DFT results

CaCu2Sn2 (C2/m), -1.5% uniaxial strain along [001]
functional: r2SCAN+D3(BJ)
density of states within about 0.2 eV of the Fermi energy: 0.356 states/eV per atom
ΔE vs. the undeformed cell: 1.495 meV/atom
tension-positive uniaxial stress: -1.518 GPa

NiTe (R-3m), +2% uniaxial strain along [1-100]
functional: HSE12s+SOC
density of states within about 0.2 eV of the Fermi energy: 0.534 states/eV per atom
average band velocity magnitude at EF: 6.398 10⁵ m/s